Crystal & Symmetry & Case & Functional & Remark & Result \\
\hline
K5H3F2 & C2/m & - & PBEsol & - & E_form -1.21 eV per atom \\
InGaAs2 & Cm & - & HSE06 & - & E_form -0.38 eV per atom \\
InLuZn & P-62m & - & SevenNet-l3i5 (machine-learned potential) & - & C44 21.38 GPa; polycrystalline Poisson's ratio ν (Hill average) 0.374; longitudinal wave velocity of the polycrystalline aggregate 3.141 km s⁻¹; aggregate shear-wave velocity VS 1.407 km s⁻¹; θD^el 169.5 K \\
CaPt2Zn3 & P6/mmm & - & PBEsol & without LO-TO splitting & top zone-centre optical mode 251 cm⁻¹ \\
BaSr3AsSbBr2 & Pm & - & PBEsol & - & calculated E_gap 0.94 eV \\
LuPtGe3 & I4mm & on the lattice of LaPtGe3 & HSE06 & - & N(E) within ~0.2 eV of EF 0.239 states/eV per atom \\
Y2Ir6B & Fm-3m & - & HSEsol & - & cell volume per atom 14.8 Å³ per atom \\
TaNb3C4 & Pm-3m & - & LDA & - & bulk elastic modulus 340 GPa \\
Ba2RhPd & R3m & +2.25% uniaxial strain along [1-100] & r2SCAN+rVV10 & - & cell volume per atom 37.1 Å³ per atom \\
CaZnSi & I4_1md & - & HSE06 & - & cell volume per atom 21.6 Å³ per atom \\
CsGeTeS2 & P1 & - & r2SCAN-L & doubtful & reciprocal of the direction-averaged inverse hole effective mass 0.699 m_e \\
Pb3SnSe4 & P4/mmm & - & PBEsol & without LO-TO splitting & top zone-centre optical mode 140 cm⁻¹ \\